| Formula | Space group | System | Functional | Result |
|---|---|---|---|---|
| InNi3 | No. 221 | - | DFT (PBEsol) | magnetic moment per atom 0.17 μB/atom |
| In5PdZr | No. 123 | nickel on the palladium site, 25% Ni-doped | DFT (r2SCAN) | density of states within about 0.4 eV of the Fermi energy 0.454 states/eV per atom |